Relaxed structures from a DFT study of Cu on Si's site at the threading edge (a-type) dislocation in SiC (P63mc)

They can include metastable forms and reference structures, such as a clean host or a free molecule. Learned potentials proposed many of the starting structures, and made any amorphous part.

The defect in the perfect supercell (C240CuSi239, charge +1, net moment 2 μB), relaxed in r2SCAN:
480
Lattice="15.3883 -15.992 0 15.3883 15.992 0 0 0 10.0766" pbc="T T T"
Si 13.84 -13.327 0.001
Si 12.305 -10.661 0
Si 7.693 -7.997 0
Si 10.77 -7.996 0
Si 13.848 -7.995 0
Si 16.927 -7.996 -0.001
Si 20.006 -7.995 -0.001
Si 6.158 -5.333 0
Si 9.234 -5.332 0
Si 12.311 -5.331 -0.001
Si 15.388 -5.331 -0.001
Si 18.465 -5.331 -0.001
Si 21.543 -5.331 -0.001
Si 24.619 -5.332 0
Si 4.623 -2.67 -0.001
Si 7.699 -2.667 -0.001
Si 10.775 -2.667 -0.001
Si 13.851 -2.666 -0.001
Si 16.927 -2.666 -0.001
Si 20.003 -2.666 -0.001
Si 23.079 -2.667 -0.001
Si 26.155 -2.668 -0.001
Si 6.167 -0.002 -0.001
Si 9.24 -0.001 0
Si 12.314 -0.001 -0.001
Si 15.389 -0.001 -0.001
Si 18.465 -0.001 -0.001
Si 21.54 -0.001 -0.001
Si 24.614 -0.001 0
Si 27.687 -0.002 -0.001
Si 4.626 2.666 0.001
Si 7.702 2.665 0
Si 10.776 2.665 0
Si 13.851 2.665 -0.001
Si 16.927 2.665 0
Si 20.002 2.665 0
Si 23.078 2.665 0
Si 26.153 2.665 0
Si 6.161 5.331 0
Si 9.237 5.331 0
Si 12.313 5.33 0
Si 15.389 5.33 0
Si 18.465 5.33 0
Si 21.541 5.33 0
Si 24.617 5.33 0
Si 7.696 7.996 0
Si 10.772 7.995 0
Si 13.85 7.995 0
Si 16.927 7.995 0
Si 20.004 7.995 0
Si 12.308 10.659 0
Si 15.387 10.659 0
Si 18.466 10.659 0.001
Si 13.842 13.322 -0.001
Si 16.926 13.324 0.003
C 13.845 -13.327 1.886
C 16.927 -13.324 1.889
C 12.308 -10.662 1.888
C 15.386 -10.662 1.886
C 18.469 -10.662 1.886
C 7.693 -7.997 1.888
C 10.771 -7.997 1.888
C 13.848 -7.998 1.888
C 16.927 -7.999 1.888
C 20.006 -7.998 1.888
C 6.155 -5.332 1.888
C 9.233 -5.332 1.888
C 12.311 -5.333 1.888
C 15.388 -5.333 1.888
C 18.466 -5.333 1.888
C 21.543 -5.333 1.888
C 24.621 -5.332 1.888
C 4.618 -2.668 1.886
C 7.696 -2.667 1.888
C 10.773 -2.667 1.888
C 13.85 -2.667 1.888
C 16.927 -2.668 1.888
C 20.004 -2.667 1.888
C 23.081 -2.667 1.888
C 26.158 -2.667 1.888
C 3.083 -0.002 1.89
C 6.161 0 1.886
C 9.237 -0.001 1.888
C 12.313 -0.001 1.888
C 15.389 -0.002 1.888
C 18.465 -0.002 1.888
C 21.541 -0.001 1.888
C 24.617 -0.001 1.888
C 27.692 0 1.886
C 30.77 -0.003 1.89
C 4.621 2.666 1.886
C 7.698 2.665 1.888
C 10.774 2.665 1.888
C 13.851 2.664 1.888
C 16.927 2.664 1.888
C 20.003 2.664 1.888
C 23.08 2.665 1.888
C 26.156 2.665 1.888
C 6.158 5.33 1.888
C 9.235 5.33 1.888
C 12.312 5.33 1.888
C 15.389 5.33 1.888
C 18.465 5.33 1.888
C 21.542 5.33 1.888
C 24.619 5.33 1.888
C 7.695 7.995 1.888
C 10.772 7.995 1.888
C 13.85 7.996 1.888
C 16.927 7.996 1.888
C 20.004 7.996 1.888
C 12.31 10.66 1.888
C 15.388 10.661 1.888
C 18.466 10.661 1.888
C 13.847 13.324 1.886
C 16.927 13.326 1.888
Si 15.381 -14.214 2.509
Si 13.844 -11.549 2.517
Si 16.927 -11.543 2.51
Si 9.231 -8.885 2.519
Si 12.308 -8.884 2.519
Si 15.387 -8.883 2.518
Si 18.467 -8.883 2.518
Si 21.546 -8.884 2.519
Si 7.695 -6.221 2.519
Si 10.772 -6.22 2.519
Si 13.849 -6.219 2.519
Si 16.927 -6.219 2.519
Si 20.005 -6.219 2.519
Si 23.082 -6.22 2.519
Si 6.159 -3.556 2.518
Si 9.236 -3.555 2.519
Si 12.312 -3.555 2.519
Si 15.389 -3.555 2.519
Si 18.465 -3.555 2.519
Si 21.542 -3.555 2.519
Si 24.618 -3.555 2.519
Si 1.538 -0.891 2.512
Si 4.627 -0.893 2.512
Si 7.701 -0.89 2.518
Si 10.776 -0.89 2.519
Si 13.851 -0.89 2.519
Si 16.927 -0.89 2.519
Si 20.003 -0.89 2.519
Si 23.078 -0.89 2.519
Si 26.153 -0.891 2.518
Si 29.226 -0.893 2.513
Si 3.085 1.778 2.509
Si 6.163 1.777 2.517
Si 9.238 1.776 2.519
Si 12.314 1.776 2.519
Si 15.389 1.775 2.519
Si 18.465 1.775 2.519
Si 21.54 1.776 2.519
Si 24.616 1.776 2.519
Si 27.692 1.776 2.518
Si 4.622 4.443 2.517
Si 7.699 4.442 2.519
Si 10.775 4.441 2.519
Si 13.851 4.441 2.519
Si 16.927 4.441 2.519
Si 20.003 4.441 2.519
Si 23.079 4.441 2.519
Si 26.155 4.442 2.519
Si 9.235 7.107 2.519
Si 12.311 7.106 2.519
Si 15.388 7.106 2.519
Si 18.465 7.106 2.519
Si 21.542 7.106 2.519
Si 10.771 9.771 2.519
Si 13.848 9.771 2.519
Si 16.927 9.771 2.519
Si 20.005 9.771 2.519
Si 12.306 12.435 2.519
Si 15.386 12.436 2.519
Si 18.467 12.436 2.519
C 15.383 -14.213 4.403
C 13.847 -11.551 4.412
C 16.927 -11.543 4.405
C 9.231 -8.885 4.414
C 12.309 -8.886 4.413
C 15.388 -8.887 4.413
C 18.467 -8.887 4.413
C 21.545 -8.886 4.413
C 7.693 -6.22 4.414
C 10.771 -6.221 4.414
C 13.849 -6.222 4.413
C 16.927 -6.223 4.414
C 20.005 -6.222 4.413
C 23.082 -6.22 4.413
C 6.156 -3.554 4.413
C 9.234 -3.555 4.414
C 12.311 -3.556 4.414
C 15.389 -3.557 4.414
C 18.465 -3.557 4.414
C 21.542 -3.556 4.413
C 24.62 -3.555 4.414
C 1.539 -0.887 4.408
C 4.627 -0.892 4.405
C 7.698 -0.89 4.413
C 10.774 -0.891 4.413
C 13.851 -0.891 4.414
C 16.927 -0.891 4.414
C 20.003 -0.891 4.414
C 23.079 -0.89 4.413
C 26.155 -0.89 4.413
C 29.227 -0.892 4.405
C 3.083 1.779 4.403
C 6.159 1.776 4.412
C 9.236 1.776 4.413
C 12.312 1.775 4.414
C 15.389 1.775 4.414
C 18.465 1.775 4.414
C 21.541 1.775 4.414
C 24.618 1.776 4.413
C 27.695 1.776 4.413
C 4.619 4.441 4.412
C 7.697 4.441 4.413
C 10.774 4.441 4.414
C 13.85 4.441 4.414
C 16.927 4.441 4.414
C 20.003 4.441 4.414
C 23.08 4.441 4.414
C 26.157 4.441 4.414
C 9.234 7.107 4.413
C 12.311 7.107 4.414
C 15.388 7.107 4.414
C 18.465 7.107 4.414
C 21.542 7.107 4.414
C 10.771 9.772 4.414
C 13.849 9.773 4.414
C 16.927 9.773 4.414
C 20.004 9.773 4.414
C 12.308 12.437 4.413
C 15.388 12.44 4.414
C 18.465 12.44 4.414
Si 15.386 -15.991 5.016
Si 13.843 -13.326 5.033
Si 16.927 -13.337 5.007
Si 12.305 -10.661 5.036
Si 15.384 -10.664 5.034
Si 18.471 -10.663 5.034
Si 10.769 -7.996 5.037
Si 13.846 -7.998 5.037
Si 16.927 -7.999 5.037
Si 20.008 -7.997 5.037
Si 6.155 -5.333 5.037
Si 9.232 -5.332 5.038
Si 12.31 -5.332 5.037
Si 15.388 -5.333 5.038
Si 18.466 -5.333 5.038
Si 21.544 -5.332 5.037
Si 24.621 -5.332 5.037
Si 4.617 -2.667 5.034
Si 7.696 -2.667 5.037
Si 10.774 -2.667 5.037
Si 13.85 -2.667 5.038
Si 16.927 -2.667 5.038
Si 20.004 -2.667 5.038
Si 23.08 -2.667 5.038
Si 26.157 -2.667 5.037
Si 3.079 0.002 5.014
Si 6.163 0 5.035
Si 9.239 -0.001 5.037
Si 12.314 -0.002 5.037
Si 15.389 -0.002 5.038
Si 18.465 -0.002 5.038
Si 21.54 -0.001 5.038
Si 24.615 -0.001 5.037
Si 27.691 0 5.036
Si 4.624 2.666 5.033
Si 7.701 2.666 5.037
Si 10.776 2.665 5.037
Si 13.851 2.664 5.038
Si 16.927 2.664 5.038
Si 20.002 2.664 5.038
Si 23.078 2.665 5.037
Si 26.153 2.665 5.037
Si 6.161 5.331 5.036
Si 9.237 5.33 5.037
Si 12.313 5.33 5.037
Si 15.389 5.329 5.038
Si 18.465 5.329 5.038
Si 21.541 5.33 5.038
Si 24.617 5.33 5.037
Si 7.697 7.996 5.037
Si 10.774 7.995 5.037
Si 13.85 7.994 5.037
Si 16.927 7.994 5.037
Si 20.003 7.994 5.037
Si 23.08 7.995 5.037
Si 12.31 10.659 5.037
Si 15.388 10.659 5.037
Si 18.465 10.659 5.037
Si 13.847 13.324 5.035
Si 16.927 13.326 5.035
C 13.838 -13.326 6.924
C 16.929 -13.232 6.876
C 12.306 -10.662 6.926
C 15.388 -10.662 6.923
C 18.467 -10.66 6.923
C 7.692 -7.995 6.926
C 10.77 -7.997 6.926
C 13.85 -8 6.925
C 16.927 -8.001 6.926
C 20.004 -7.999 6.925
C 6.155 -5.329 6.926
C 9.233 -5.332 6.926
C 12.312 -5.334 6.926
C 15.389 -5.335 6.926
C 18.465 -5.334 6.926
C 21.542 -5.333 6.926
C 24.62 -5.332 6.926
C 4.622 -2.664 6.924
C 7.697 -2.667 6.926
C 10.774 -2.668 6.926
C 13.851 -2.668 6.926
C 16.927 -2.668 6.926
C 20.003 -2.668 6.926
C 23.08 -2.667 6.926
C 26.156 -2.667 6.926
C 3.18 -0.034 6.881
C 6.175 -0.001 6.924
C 9.241 -0.002 6.925
C 12.314 -0.002 6.926
C 15.389 -0.002 6.926
C 18.465 -0.002 6.926
C 21.54 -0.002 6.926
C 24.613 -0.002 6.926
C 27.68 -0.002 6.924
C 30.674 -0.037 6.882
C 4.63 2.667 6.923
C 7.702 2.666 6.926
C 10.776 2.665 6.926
C 13.851 2.664 6.926
C 16.927 2.664 6.926
C 20.003 2.664 6.926
C 23.078 2.665 6.926
C 26.153 2.666 6.926
C 6.16 5.331 6.925
C 9.236 5.331 6.926
C 12.312 5.33 6.926
C 15.389 5.33 6.926
C 18.465 5.33 6.926
C 21.542 5.331 6.926
C 24.618 5.331 6.926
C 7.696 7.995 6.926
C 10.773 7.996 6.926
C 13.85 7.996 6.926
C 16.927 7.996 6.926
C 20.004 7.996 6.926
C 12.309 10.662 6.926
C 15.388 10.662 6.926
C 18.465 10.662 6.926
C 13.842 13.326 6.924
C 16.926 13.328 6.926
Cu 1.538 0.874 7.548
Si 12.297 -12.436 7.558
Si 15.366 -12.449 7.568
Si 18.49 -12.447 7.568
Si 10.765 -9.772 7.558
Si 13.839 -9.774 7.561
Si 16.928 -9.776 7.56
Si 20.016 -9.773 7.56
Si 9.231 -7.108 7.558
Si 12.307 -7.109 7.559
Si 15.387 -7.11 7.559
Si 18.467 -7.109 7.559
Si 21.547 -7.109 7.558
Si 4.615 -4.449 7.56
Si 7.695 -4.444 7.558
Si 10.772 -4.444 7.558
Si 13.85 -4.444 7.558
Si 16.927 -4.444 7.558
Si 20.004 -4.444 7.558
Si 23.081 -4.444 7.558
Si 26.158 -4.444 7.558
Si 3.071 -1.786 7.568
Si 6.162 -1.777 7.559
Si 9.238 -1.778 7.558
Si 12.313 -1.778 7.558
Si 15.389 -1.778 7.558
Si 18.465 -1.778 7.558
Si 21.541 -1.778 7.558
Si 24.616 -1.778 7.558
Si 27.691 -1.778 7.559
Si 4.642 0.897 7.565
Si 7.71 0.891 7.559
Si 10.779 0.888 7.558
Si 13.852 0.887 7.558
Si 16.927 0.887 7.558
Si 20.002 0.887 7.558
Si 23.075 0.888 7.558
Si 26.144 0.891 7.559
Si 29.212 0.895 7.565
Si 6.17 3.557 7.558
Si 9.241 3.555 7.558
Si 12.315 3.553 7.558
Si 15.389 3.553 7.558
Si 18.465 3.553 7.558
Si 21.54 3.553 7.558
Si 24.613 3.555 7.558
Si 7.701 6.22 7.558
Si 10.776 6.219 7.558
Si 13.851 6.218 7.558
Si 16.927 6.218 7.558
Si 20.003 6.218 7.558
Si 23.078 6.219 7.558
Si 9.235 8.884 7.558
Si 12.312 8.882 7.558
Si 15.388 8.882 7.558
Si 18.465 8.882 7.558
Si 21.541 8.883 7.558
Si 13.849 11.542 7.56
Si 16.926 11.544 7.558
Si 15.391 14.204 7.568
C 12.306 -12.439 9.451
C 15.384 -12.44 9.452
C 18.471 -12.439 9.452
C 10.769 -9.774 9.452
C 13.846 -9.775 9.452
C 16.927 -9.777 9.452
C 20.008 -9.774 9.452
C 9.232 -7.109 9.452
C 12.31 -7.11 9.452
C 15.388 -7.111 9.452
C 18.466 -7.11 9.452
C 21.544 -7.109 9.452
C 4.617 -4.444 9.452
C 7.695 -4.443 9.452
C 10.772 -4.444 9.452
C 13.85 -4.444 9.452
C 16.927 -4.445 9.452
C 20.004 -4.444 9.452
C 23.081 -4.444 9.452
C 26.159 -4.443 9.452
C 3.08 -1.781 9.453
C 6.158 -1.778 9.452
C 9.235 -1.778 9.452
C 12.312 -1.778 9.452
C 15.389 -1.779 9.452
C 18.465 -1.779 9.452
C 21.542 -1.778 9.452
C 24.618 -1.778 9.452
C 27.695 -1.778 9.452
C 4.627 0.889 9.452
C 7.701 0.889 9.452
C 10.775 0.888 9.452
C 13.851 0.888 9.452
C 16.927 0.888 9.452
C 20.003 0.888 9.452
C 23.078 0.888 9.452
C 26.153 0.889 9.452
C 29.227 0.888 9.452
C 6.16 3.554 9.451
C 9.237 3.554 9.452
C 12.313 3.554 9.452
C 15.389 3.554 9.452
C 18.465 3.554 9.452
C 21.541 3.554 9.452
C 24.617 3.554 9.452
C 7.697 6.218 9.452
C 10.774 6.219 9.452
C 13.85 6.219 9.452
C 16.927 6.219 9.452
C 20.003 6.219 9.452
C 23.08 6.219 9.452
C 9.233 8.884 9.452
C 12.311 8.884 9.452
C 15.388 8.885 9.452
C 18.465 8.885 9.452
C 21.543 8.884 9.452
C 13.848 11.547 9.452
C 16.927 11.551 9.452
C 15.385 14.21 9.453
C 1.538 0.882 9.55
Si 16.927 -13.313 10.074
Si 15.385 -10.658 10.075
Si 18.469 -10.658 10.075
Si 3.096 -0.007 10.073
Si 30.757 -0.008 10.073

The defect in the perfect supercell (C240CuSi239, charge -1, net moment 2 μB), relaxed in r2SCAN:
480
Lattice="15.3883 -15.992 0 15.3883 15.992 0 0 0 10.0766" pbc="T T T"
Si 16.936 -13.338 0.015
Si 18.467 -10.664 0
Si 20.006 -7.996 -0.001
Si 7.691 -2.664 -0.001
Si 3.072 0.014 0.016
Si 6.153 0.002 0.001
Si 9.232 0.001 0
Si 4.613 2.663 0.002
Si 7.692 2.665 0.001
Si 6.154 5.33 0
C 13.849 -13.326 1.881
C 16.929 -13.307 1.909
C 12.311 -10.661 1.886
C 15.387 -10.657 1.886
C 18.468 -10.656 1.889
C 7.694 -7.997 1.886
C 10.772 -7.996 1.886
C 13.849 -7.994 1.887
C 16.927 -7.994 1.888
C 20.006 -7.993 1.888
C 6.156 -5.332 1.887
C 9.233 -5.331 1.887
C 12.31 -5.33 1.887
C 15.388 -5.33 1.887
C 18.466 -5.33 1.887
C 21.544 -5.329 1.886
C 24.621 -5.331 1.884
C 4.62 -2.668 1.887
C 7.695 -2.666 1.888
C 10.772 -2.665 1.888
C 13.85 -2.665 1.887
C 16.927 -2.665 1.886
C 20.005 -2.665 1.885
C 23.082 -2.665 1.884
C 26.159 -2.666 1.881
C 3.095 -0.009 1.91
C 6.161 -0.001 1.889
C 9.235 0 1.889
C 12.312 0 1.887
C 15.389 0 1.886
C 18.465 0 1.886
C 21.543 0 1.884
C 24.619 0 1.882
C 27.695 0.001 1.873
C 30.769 -0.004 1.891
C 4.617 2.666 1.891
C 7.694 2.665 1.89
C 10.772 2.665 1.888
C 13.849 2.665 1.887
C 16.927 2.665 1.886
C 20.004 2.665 1.885
C 23.082 2.665 1.884
C 26.16 2.665 1.883
C 6.155 5.331 1.889
C 9.233 5.33 1.888
C 12.31 5.33 1.886
C 15.388 5.33 1.886
C 18.466 5.33 1.886
C 21.543 5.33 1.886
C 24.621 5.33 1.885
C 7.694 7.996 1.887
C 10.771 7.995 1.885
C 13.849 7.995 1.885
C 16.927 7.996 1.885
C 20.005 7.996 1.886
C 12.31 10.659 1.883
C 15.388 10.661 1.884
C 18.466 10.661 1.886
C 13.848 13.322 1.873
C 16.927 13.326 1.882
Si 15.392 -14.216 2.518
Si 13.853 -11.553 2.516
Si 16.927 -11.544 2.526
Si 9.234 -8.885 2.517
Si 12.312 -8.886 2.517
Si 15.388 -8.886 2.519
Si 18.466 -8.885 2.52
Si 21.543 -8.886 2.519
Si 7.694 -6.219 2.518
Si 10.771 -6.22 2.518
Si 13.849 -6.22 2.518
Si 16.927 -6.22 2.518
Si 20.005 -6.219 2.518
Si 23.083 -6.219 2.516
Si 6.154 -3.553 2.519
Si 9.232 -3.554 2.519
Si 12.31 -3.554 2.518
Si 15.388 -3.554 2.518
Si 18.466 -3.554 2.517
Si 21.545 -3.553 2.516
Si 24.623 -3.553 2.514
Si 1.54 -0.885 2.518
Si 4.621 -0.891 2.527
Si 7.693 -0.888 2.521
Si 10.771 -0.888 2.519
Si 13.849 -0.889 2.518
Si 16.927 -0.889 2.517
Si 20.005 -0.888 2.516
Si 23.084 -0.888 2.514
Si 26.163 -0.887 2.511
Si 29.233 -0.891 2.506
Si 3.074 1.775 2.526
Si 6.151 1.775 2.522
Si 9.231 1.777 2.52
Si 12.31 1.777 2.518
Si 15.388 1.777 2.517
Si 18.466 1.777 2.516
Si 21.545 1.777 2.516
Si 24.624 1.777 2.514
Si 27.704 1.775 2.513
Si 4.613 4.44 2.522
Si 7.692 4.441 2.52
Si 10.771 4.442 2.518
Si 13.849 4.443 2.517
Si 16.927 4.443 2.517
Si 20.005 4.443 2.516
Si 23.084 4.442 2.516
Si 26.163 4.44 2.516
Si 9.232 7.107 2.517
Si 12.31 7.108 2.516
Si 15.388 7.109 2.516
Si 18.466 7.109 2.517
Si 21.544 7.108 2.517
Si 10.772 9.773 2.515
Si 13.85 9.775 2.515
Si 16.927 9.776 2.516
Si 20.004 9.775 2.517
Si 12.313 12.439 2.511
Si 15.389 12.443 2.513
Si 18.464 12.443 2.517
C 15.383 -14.217 4.405
C 13.85 -11.549 4.411
C 16.926 -11.538 4.411
C 9.233 -8.885 4.412
C 12.31 -8.884 4.412
C 15.387 -8.882 4.413
C 18.467 -8.882 4.415
C 21.543 -8.885 4.414
C 7.695 -6.22 4.412
C 10.772 -6.219 4.413
C 13.849 -6.218 4.413
C 16.927 -6.218 4.413
C 20.005 -6.218 4.412
C 23.081 -6.22 4.411
C 6.157 -3.556 4.414
C 9.234 -3.554 4.413
C 12.311 -3.553 4.413
C 15.388 -3.553 4.412
C 18.465 -3.553 4.412
C 21.543 -3.553 4.411
C 24.619 -3.555 4.409
C 1.534 -0.892 4.406
C 4.626 -0.895 4.412
C 7.697 -0.889 4.415
C 10.773 -0.888 4.413
C 13.85 -0.888 4.412
C 16.927 -0.888 4.412
C 20.003 -0.888 4.411
C 23.079 -0.888 4.409
C 26.154 -0.889 4.405
C 29.218 -0.9 4.382
C 3.077 1.776 4.417
C 6.154 1.776 4.417
C 9.233 1.777 4.415
C 12.311 1.777 4.413
C 15.388 1.777 4.412
C 18.465 1.777 4.411
C 21.543 1.777 4.41
C 24.62 1.777 4.409
C 27.698 1.775 4.408
C 4.615 4.442 4.417
C 7.693 4.442 4.415
C 10.771 4.442 4.413
C 13.849 4.442 4.412
C 16.927 4.442 4.412
C 20.005 4.442 4.411
C 23.082 4.442 4.411
C 26.16 4.442 4.41
C 9.232 7.106 4.412
C 12.31 7.107 4.411
C 15.388 7.107 4.411
C 18.466 7.107 4.411
C 21.544 7.107 4.412
C 10.77 9.77 4.41
C 13.848 9.772 4.41
C 16.927 9.772 4.411
C 20.005 9.772 4.412
C 12.307 12.433 4.406
C 15.387 12.438 4.408
C 18.466 12.438 4.412
Si 13.855 -13.331 5.036
Si 16.921 -13.334 5.041
Si 12.314 -10.664 5.036
Si 15.39 -10.663 5.041
Si 18.462 -10.663 5.043
Si 7.695 -7.997 5.036
Si 10.773 -7.997 5.036
Si 13.85 -7.997 5.037
Si 16.927 -7.997 5.037
Si 20.004 -7.996 5.038
Si 6.155 -5.33 5.037
Si 9.233 -5.331 5.037
Si 12.31 -5.331 5.036
Si 15.388 -5.331 5.036
Si 18.466 -5.331 5.036
Si 21.543 -5.33 5.035
Si 24.621 -5.331 5.034
Si 4.616 -2.663 5.041
Si 7.693 -2.665 5.038
Si 10.771 -2.665 5.037
Si 13.849 -2.666 5.036
Si 16.927 -2.666 5.036
Si 20.005 -2.665 5.035
Si 23.082 -2.665 5.033
Si 26.16 -2.665 5.031
Si 3.068 -0.002 5.042
Si 6.152 -0.002 5.044
Si 9.232 -0.001 5.039
Si 12.31 0 5.037
Si 15.388 0 5.036
Si 18.466 0 5.035
Si 21.543 0 5.034
Si 24.621 -0.001 5.032
Si 27.7 -0.005 5.03
Si 30.762 -0.008 5.026
Si 4.608 2.661 5.045
Si 7.69 2.663 5.04
Si 10.77 2.665 5.037
Si 13.849 2.666 5.036
Si 16.927 2.666 5.035
Si 20.005 2.666 5.035
Si 23.084 2.665 5.034
Si 26.164 2.663 5.033
Si 6.151 5.328 5.039
Si 9.23 5.329 5.037
Si 12.309 5.331 5.036
Si 15.388 5.332 5.035
Si 18.466 5.332 5.035
Si 21.544 5.331 5.035
Si 24.624 5.329 5.035
Si 7.692 7.995 5.036
Si 10.77 7.995 5.035
Si 13.849 7.997 5.034
Si 16.927 7.998 5.035
Si 20.005 7.997 5.035
Si 12.309 10.661 5.033
Si 15.387 10.665 5.034
Si 18.465 10.665 5.036
Si 13.846 13.33 5.03
Si 16.926 13.333 5.036
C 30.682 -0.055 6.843
C 13.846 -13.325 6.922
C 16.925 -13.226 6.886
C 12.309 -10.66 6.924
C 15.381 -10.651 6.928
C 18.473 -10.652 6.931
C 7.695 -7.998 6.925
C 10.771 -7.996 6.925
C 13.847 -7.992 6.926
C 16.927 -7.994 6.926
C 20.007 -7.992 6.926
C 6.157 -5.335 6.926
C 9.233 -5.331 6.926
C 12.31 -5.329 6.925
C 15.388 -5.33 6.925
C 18.466 -5.33 6.925
C 21.544 -5.329 6.924
C 24.62 -5.332 6.923
C 4.621 -2.677 6.929
C 7.695 -2.666 6.927
C 10.772 -2.665 6.926
C 13.85 -2.665 6.925
C 16.927 -2.665 6.925
C 20.004 -2.665 6.924
C 23.081 -2.665 6.922
C 26.157 -2.667 6.92
C 3.164 -0.052 6.887
C 6.167 0.001 6.931
C 9.238 0 6.927
C 12.312 0 6.926
C 15.389 0 6.925
C 18.465 0 6.924
C 21.541 0 6.923
C 24.614 0 6.921
C 27.682 -0.001 6.919
C 4.618 2.666 6.932
C 7.696 2.666 6.928
C 10.773 2.665 6.926
C 13.85 2.665 6.925
C 16.927 2.665 6.924
C 20.004 2.665 6.923
C 23.081 2.666 6.923
C 26.157 2.666 6.921
C 6.157 5.331 6.928
C 9.233 5.33 6.926
C 12.311 5.33 6.925
C 15.388 5.33 6.924
C 18.466 5.33 6.924
C 21.543 5.33 6.924
C 24.62 5.331 6.923
C 7.694 7.996 6.925
C 10.771 7.994 6.924
C 13.849 7.994 6.923
C 16.927 7.995 6.923
C 20.005 7.995 6.924
C 12.307 10.655 6.921
C 15.388 10.658 6.922
C 18.466 10.659 6.925
C 13.84 13.312 6.919
C 16.926 13.323 6.923
Si 27.701 -1.776 7.547
Si 29.251 0.88 7.539
Si 15.387 14.231 7.539
Si 12.314 -12.442 7.553
Si 15.39 -12.446 7.561
Si 18.459 -12.447 7.566
Si 10.773 -9.774 7.555
Si 13.848 -9.772 7.557
Si 16.927 -9.777 7.558
Si 20.006 -9.771 7.559
Si 9.233 -7.108 7.556
Si 12.31 -7.107 7.556
Si 15.388 -7.109 7.556
Si 18.466 -7.109 7.556
Si 21.544 -7.107 7.556
Si 4.616 -4.444 7.558
Si 7.693 -4.442 7.557
Si 10.771 -4.442 7.556
Si 13.849 -4.443 7.556
Si 16.927 -4.443 7.556
Si 20.005 -4.442 7.555
Si 23.083 -4.442 7.554
Si 26.16 -4.442 7.552
Si 3.072 -1.771 7.562
Si 6.152 -1.775 7.558
Si 9.232 -1.776 7.557
Si 12.31 -1.777 7.556
Si 15.388 -1.777 7.556
Si 18.466 -1.777 7.555
Si 21.544 -1.777 7.554
Si 24.622 -1.776 7.551
Cu 1.496 0.864 7.598
Si 4.605 0.887 7.567
Si 7.696 0.889 7.56
Si 10.772 0.888 7.557
Si 13.85 0.888 7.556
Si 16.927 0.889 7.555
Si 20.004 0.889 7.554
Si 23.081 0.888 7.553
Si 26.158 0.887 7.55
Si 6.151 3.551 7.56
Si 9.231 3.553 7.558
Si 12.31 3.554 7.556
Si 15.388 3.554 7.555
Si 18.466 3.554 7.555
Si 21.544 3.554 7.554
Si 24.623 3.553 7.553
Si 7.693 6.218 7.557
Si 10.771 6.218 7.556
Si 13.849 6.22 7.555
Si 16.927 6.22 7.555
Si 20.005 6.22 7.555
Si 23.084 6.218 7.555
Si 9.233 8.884 7.555
Si 12.309 8.883 7.554
Si 15.388 8.886 7.554
Si 18.465 8.886 7.555
Si 21.544 8.883 7.556
Si 13.847 11.548 7.551
Si 16.925 11.555 7.553
C 12.311 -12.438 9.448
C 10.771 -9.773 9.45
C 20.005 -4.441 9.45
C 23.083 -4.441 9.449
C 26.16 -4.442 9.447
C 18.466 -1.777 9.45
C 21.543 -1.776 9.449
C 24.621 -1.776 9.447
C 27.699 -1.777 9.443
C 16.927 0.889 9.45
C 20.004 0.889 9.449
C 23.081 0.889 9.448
C 26.159 0.889 9.445
C 29.244 0.888 9.44
C 18.466 3.554 9.45
C 21.543 3.554 9.449
C 24.621 3.554 9.448
C 13.85 6.218 9.45
C 16.927 6.219 9.45
C 20.005 6.219 9.45
C 23.082 6.219 9.45
C 9.233 8.885 9.45
C 12.31 8.883 9.448
C 15.388 8.884 9.449
C 18.466 8.884 9.45
C 13.85 11.548 9.445
C 16.927 11.55 9.448
C 15.391 14.221 9.44
C 15.392 -12.437 9.455
C 18.47 -12.432 9.459
C 13.848 -9.771 9.451
C 16.928 -9.771 9.453
C 20.008 -9.769 9.453
C 9.233 -7.108 9.451
C 12.31 -7.106 9.451
C 15.388 -7.107 9.451
C 18.466 -7.106 9.451
C 21.545 -7.106 9.451
C 4.617 -4.444 9.452
C 7.694 -4.442 9.452
C 10.772 -4.442 9.451
C 13.849 -4.442 9.451
C 16.927 -4.442 9.451
C 3.08 -1.774 9.456
C 6.157 -1.777 9.453
C 9.234 -1.777 9.452
C 12.311 -1.777 9.451
C 15.388 -1.777 9.45
C 4.623 0.889 9.459
C 7.699 0.889 9.454
C 10.774 0.889 9.452
C 13.85 0.888 9.451
C 6.157 3.555 9.455
C 9.234 3.554 9.452
C 12.311 3.554 9.451
C 15.388 3.554 9.45
C 7.695 6.22 9.452
C 10.772 6.219 9.45
C 21.544 8.883 9.451
C 1.569 0.906 9.581
Si 13.858 -13.332 10.068
Si 12.312 -10.664 10.073
Si 15.39 -10.667 10.074
Si 7.694 -7.996 10.074
Si 10.772 -7.997 10.074
Si 13.849 -7.998 10.075
Si 16.927 -7.999 10.075
Si 6.154 -5.33 10.075
Si 9.232 -5.33 10.075
Si 12.31 -5.331 10.075
Si 15.388 -5.332 10.075
Si 18.466 -5.332 10.074
Si 21.545 -5.33 10.073
Si 24.623 -5.33 10.072
Si 4.612 -2.661 10.075
Si 10.77 -2.665 10.075
Si 13.849 -2.666 10.074
Si 16.927 -2.666 10.074
Si 20.006 -2.665 10.073
Si 23.085 -2.664 10.071
Si 26.165 -2.663 10.069
Si 0.027 0.015 10.069
Si 12.31 0 10.075
Si 15.388 0 10.074
Si 18.466 0 10.073
Si 21.545 0 10.072
Si 24.625 0.001 10.07
Si 27.709 0.004 10.062
Si 10.771 2.665 10.075
Si 13.849 2.666 10.074
Si 16.927 2.666 10.073
Si 20.005 2.666 10.073
Si 23.084 2.665 10.072
Si 26.164 2.664 10.07
Si 9.232 5.33 10.075
Si 12.31 5.331 10.074
Si 15.388 5.331 10.073
Si 18.466 5.331 10.073
Si 21.544 5.331 10.073
Si 24.622 5.33 10.073
Si 7.695 7.996 10.074
Si 10.772 7.996 10.073
Si 13.85 7.997 10.072
Si 16.927 7.998 10.073
Si 20.004 7.997 10.074
Si 12.313 10.663 10.07
Si 15.389 10.665 10.071
Si 18.464 10.665 10.073
Si 13.857 13.333 10.062
Si 16.927 13.336 10.068
